Simulation summary

| Compound | Space group | Case | Method | Remark | Heat of formation [eV atom⁻¹] |
|---|---|---|---|---|---|
| In1 Se1 Te1 Y1 | R3m | - | AM05 | doubtful: it includes the strain energy of another functional's geometry | -1.16 |
| Ge2BiSb3Te8 | Cm | sheet, 1 layer | rev-vdW-DF2 | - | -0.07 |
| gallium monotelluride | - | atomically thin sheet | LDA | doubtful: it includes the strain energy of another functional's geometry | -0.26 |
| Ir6 Ru1 | C2/m | - | MACE-MPA-0 (machine-learned potential) | - | -0.02 |